Simulation summary

Calculations on polar Pca2₁ HfO₂ with cation-site fractions of 6.25% Sr and 12.5% Ta (stress-free, one quasi-random Hf26Ta4Sr2O64 cell) with r2SCAN+rVV10 yield a mean net Bader charge of Ta of 3.03 e, a mean net Bader charge of Hf of 2.73 e, a mean net Bader charge of Sr of 1.59 e and a mean net Bader charge of O of -1.35 e.
Calculations on antipolar orthorhombic (Pbca) Hf0.5Zr0.5O2 with Ta on 12.5% of the cation sites and N on 6.25% of the anion sites (stress-free, one quasi-random Hf14Zr14Ta4O60N4 cell) with r2SCAN+rVV10 yield a mean net Bader charge of Ta of 2.94 e, a mean net Bader charge of Hf of 2.72 e, a mean net Bader charge of Zr of 2.67 e, a mean net Bader charge of N of -1.63 e and a mean net Bader charge of O of -1.35 e.